Calculated properties

BaNb$_8$O$_{14}$ (space group Pbam) was studied in derived from AMSET without the carriers' screening of phonons (r2SCAN's bands fitted to HSE06's, with spin-orbit coupling), and from the phonons' Boltzmann equation (r2SCAN), where its ZT_max (p-type, T = 600 K, κ$_{ph}$ scaled from 300 K) equals 0.056.
Within r2SCAN, Y2MgN (space group Cmcm) (no spin) is found to have a rigidity modulus of 37.7 GPa and an E-modulus of 96.2 GPa.
Al$_4$SnSb$_2$Se (space group I$\bar{4}$2m) was studied in r2SCAN's bands fitted to HSE06's (with spin-orbit coupling), where its electronic band gap used (HSE06 hybrid functional, spin-orbit effects included) equals 1.40 eV.
Within HSE06, GaSb-I is found to have a mean atomic volume of 29 Å3/atom.
Er$_2$Mg$_2$Ru (space group I4/mmm) was studied in r2SCAN, where its rigidity modulus equals 34 GPa and its E-modulus equals 85 GPa.
Within r2SCAN, the (411) facet of brownmillerite Sr$_2$MnGaO$_5$ is found to have a surface energy γ of 1.3 J/m^2.
langasite-type La$_3$Ga$_5$GeO$_{14}$ was studied in r2SCAN, where its magnetic moment per atom equals 0.0 Bohr magnetons per atom.
CdI2-type SiS2 (space group P-3m1) was studied in PBEsol, with HSE06's band energies, where its product of the electron mobility and the 3/2 power of the relative DOS effective mass equals 330 cm² V⁻¹ s⁻¹ and its electron mobility μ$_n$ parallel to c (tetragonal, trigonal or hexagonal symmetry) equals 10 cm² V⁻¹ s⁻¹.
Cd$_2$ZnSe$_3$ (space group Imm2) was studied in r2SCAN, where its E$_f$ equals -0.8 eV per atom.
SrSc2S4 (space group Pnma) was studied in r2SCAN, where its rigidity modulus equals 43 GPa and its E-modulus equals 108 GPa.
Within HSE06, NbFeSb half-Heusler is found to have a calculated minimum vertical gap between the valence and conduction bands of 2.13 eV.
Ti2FeRu2Rh3B2 (space group Pbam) was studied in r2SCAN, where its rigidity modulus equals 126 GPa and its E-modulus equals 324 GPa.
The (111) facet of BiTaO$_4$ (space group Pbcn) was studied in r2SCAN+rVV10, where its surface energy γ equals 0.8 J/m^2.
The (001) facet of Sc$_2$IrGa (space group P4/mmm) was studied in r2SCAN, where its surface energy γ equals 1.5 J/m^2.
In$_5$As$_3$Se$_3$ (space group Cm) was studied in r2SCAN+rVV10, where its rigidity modulus equals 20 GPa and its E-modulus equals 52 GPa.
Within r2SCAN, Zn$_4$MnSe$_4$S (space group Imm2) is found to have a magnetic moment per atom of 0.0 Bohr magnetons per atom.